Q: What does r2SCAN give for TiVC (Pnma)?
A: The interband ε2 at 3 eV is 17 and the interband ε2 at 5 eV is 11.

Task: estimate the r2SCAN+rVV10 result for PdRhTe6 (R-3, #148).
Answer: interband ε2 at 0.5 eV 61, interband ε2 at 0.75 eV 56, interband ε2 at 1 eV 60, interband ε2 at 1.25 eV 47, interband ε2 at 1.5 eV 40 and interband ε2 at 2 eV 27

Q: What does r2SCAN give for Y2Pd3 (Immm, #71)?
A: The interband ε2 at 0.5 eV is 51, the interband ε2 at 0.75 eV is 30, the interband ε2 at 1 eV is 19, the interband ε2 at 1.25 eV is 21, the interband ε2 at 1.5 eV is 18 and the interband ε2 at 2 eV is 12.

Task: estimate the r2SCAN result for HfZrCoRh (F-43m, #216).
Answer: interband ε2 at 3 eV 14 and interband ε2 at 5 eV 14

Q: What does r2SCAN give for Mn2FeRu (F-43m, #216)?
A: The interband ε2 at 0.5 eV is 87, the interband ε2 at 0.75 eV is 62, the interband ε2 at 1 eV is 64, the interband ε2 at 1.25 eV is 42, the interband ε2 at 1.5 eV is 36 and the interband ε2 at 2 eV is 27.

Q: What does r2SCAN give for Ba2Au4ZnGe3 (P-4m2)?
A: The interband ε2 at 0.5 eV is 39, the interband ε2 at 0.75 eV is 34, the interband ε2 at 1 eV is 32, the interband ε2 at 1.25 eV is 21, the interband ε2 at 1.5 eV is 18 and the interband ε2 at 2 eV is 18.

Q: What does r2SCAN give for Zr2Rh5InB2 (P4/mbm, #127)?
A: The interband ε2 at 0.5 eV is 29, the interband ε2 at 0.75 eV is 22, the interband ε2 at 1 eV is 22, the interband ε2 at 1.25 eV is 24, the interband ε2 at 1.5 eV is 27 and the interband ε2 at 2 eV is 21.

Q: What does r2SCAN give for ZrCoAl (P-62m)?
A: The interband ε2 at 3 eV is 19 and the interband ε2 at 5 eV is 7.7.

Q: What does r2SCAN give for SrLaIr4Ge4 (P4/mmm, #123)?
A: The interband ε2 at 3 eV is 14 and the interband ε2 at 5 eV is 8.9.

Task: estimate the r2SCAN result for Y4Mg2C (Cmmm, #65).
Answer: interband ε2 at 0.5 eV 40, interband ε2 at 0.75 eV 32, interband ε2 at 1 eV 31, interband ε2 at 1.25 eV 25, interband ε2 at 1.5 eV 19 and interband ε2 at 2 eV 15

Q: What does r2SCAN give for WMo2 (P-3m1, #164)?
A: The interband ε2 at 0.5 eV is 18, the interband ε2 at 0.75 eV is 23, the interband ε2 at 1 eV is 21, the interband ε2 at 1.25 eV is 18, the interband ε2 at 1.5 eV is 21 and the interband ε2 at 2 eV is 28.

Task: estimate the r2SCAN result for Mg6Zn2Al (Immm, #71).
Answer: interband ε2 at 3 eV 5.2 and interband ε2 at 5 eV 1.1

Task: estimate the r2SCAN result for ThCr2Si2-type SrCo2P2.
Answer: interband ε2 at 0.5 eV 25, interband ε2 at 0.75 eV 25, interband ε2 at 1 eV 15, interband ε2 at 1.25 eV 18, interband ε2 at 1.5 eV 13 and interband ε2 at 2 eV 9.7

Task: estimate the r2SCAN+rVV10 result for AgTe2Se3 (I4/mmm).
Answer: interband ε2 at 3 eV 11 and interband ε2 at 5 eV 2.9

Q: What does r2SCAN give for Nb7Ru6B8 (P6/m, #175)?
A: The interband ε2 at 3 eV is 24 and the interband ε2 at 5 eV is 14.

Task: estimate the r2SCAN result for Y3Mg3PtAl2 (P-62m, #189).
Answer: interband ε2 at 0.5 eV 62, interband ε2 at 0.75 eV 43, interband ε2 at 1 eV 31, interband ε2 at 1.25 eV 24, interband ε2 at 1.5 eV 26 and interband ε2 at 2 eV 18

Q: What does r2SCAN give for Nb6Pd5Au (Immm, #71)?
A: The interband ε2 at 0.5 eV is 63, the interband ε2 at 0.75 eV is 49, the interband ε2 at 1 eV is 45, the interband ε2 at 1.25 eV is 44, the interband ε2 at 1.5 eV is 38 and the interband ε2 at 2 eV is 20.

Task: estimate the r2SCAN result for Hf2ZnN (R-3m, #166).
Answer: interband ε2 at 3 eV 9.9 and interband ε2 at 5 eV 5.8

Q: What does r2SCAN give for FeRuRhSi (F-43m)?
A: The interband ε2 at 3 eV is 23 and the interband ε2 at 5 eV is 9.0.

Task: estimate the r2SCAN result for Y4Rh2Pd (I-42d, #122).
Answer: interband ε2 at 3 eV 14 and interband ε2 at 5 eV 5.7

Q: What does r2SCAN give for MgIr6P4 (P-6m2)?
A: The interband ε2 at 3 eV is 18 and the interband ε2 at 5 eV is 11.

Q: What does r2SCAN give for CaNi4Ge (Cmmm, #65)?
A: The interband ε2 at 3 eV is 8.6 and the interband ε2 at 5 eV is 5.5.

Task: estimate the r2SCAN result for CaRhSn3 (I4mm, #107).
Answer: interband ε2 at 3 eV 12 and interband ε2 at 5 eV 7.3

Task: estimate the r2SCAN result for CaYNi2Al4 (Amm2, #38).
Answer: interband ε2 at 0.5 eV 66, interband ε2 at 0.75 eV 35, interband ε2 at 1 eV 23, interband ε2 at 1.25 eV 18, interband ε2 at 1.5 eV 18 and interband ε2 at 2 eV 16

Q: What does r2SCAN+rVV10 give for Y4SnTe2S (Imma, #74)?
A: The interband ε2 at 3 eV is 7.2 and the interband ε2 at 5 eV is 8.5.

Q: What does r2SCAN give for ScAu3Zn2 (P-3m1, #164)?
A: The interband ε2 at 3 eV is 9.8 and the interband ε2 at 5 eV is 7.3.

Q: What does r2SCAN give for MnGa4 (Im-3m, #229)?
A: The interband ε2 at 0.5 eV is 20, the interband ε2 at 0.75 eV is 5.7, the interband ε2 at 1 eV is 4.3, the interband ε2 at 1.25 eV is 8.7, the interband ε2 at 1.5 eV is 19 and the interband ε2 at 2 eV is 15.

Task: estimate the r2SCAN result for ScTi4N5 (Immm, #71).
Answer: interband ε2 at 3 eV 2.7 and interband ε2 at 5 eV 8.4

Task: estimate the r2SCAN result for Mg3In2Ga2 (C2/m, #12).
Answer: interband ε2 at 0.5 eV 158, interband ε2 at 0.75 eV 123, interband ε2 at 1 eV 98, interband ε2 at 1.25 eV 60, interband ε2 at 1.5 eV 42 and interband ε2 at 2 eV 22

Q: What does r2SCAN give for Nb2PdGa (P4/mmm)?
A: The interband ε2 at 3 eV is 14 and the interband ε2 at 5 eV is 9.4.

Task: estimate the r2SCAN result for ordered EuCd0.5Zn0.5 (P4/mmm, #123).
Answer: interband ε2 at 3 eV 9.5 and interband ε2 at 5 eV 4.0

Task: estimate the r2SCAN result for ZrNbIr6 (P4/mmm).
Answer: interband ε2 at 0.5 eV 40, interband ε2 at 0.75 eV 27, interband ε2 at 1 eV 34, interband ε2 at 1.25 eV 37, interband ε2 at 1.5 eV 24 and interband ε2 at 2 eV 26